Computed values

trigonal InGaAs2 (space group P3m1) by DFT-PBEsol → volume 25.4 Å³/atom